First-principles data

CsAuAlF₆ in C2, no. 5 by hybrid DFT (HSE06) -> computed electronic band gap 0.0 eV
LaGa₆Al in P4/mmm, no. 123 by r²SCAN+SOC -> E_form -0.3 eV atom⁻¹
PtAu₅ in C2/m, no. 12, at a pressure of 8 GPa by HSE12 -> computed electronic band gap 0.0 eV
Pt₂Pd₂Mg in Immm, no. 71 by hybrid DFT (HSE06) -> N(E) within ~0.4 eV of EF 0.570 states/eV per atom
tetragonal WO₃ in P4/ncc, no. 130, -3% [110] uniaxial strain by DSH -> computed Eg (direct) 3.186 eV [measured: unstrained WO3 (P21/c): smallest direct gap = 3.5 eV (direct optical gap, photoelectrochemical)]
LiNiBr₄ in I4̄, no. 82 by DFT (LDA) (remark: doubtful: the gap is so narrow that the bands may be crossed or inverted) -> computed electronic band gap 0.1 eV
Be₄SeO₃ in P4̄3m, no. 215 by DFT (r2SCAN) -> volume per atom 9 A^3/atom
TlPbGaH₆ in P3m1, no. 156 by DFT (r2SCAN) -> harmonic mean of the directional hole effective masses 0.814 m0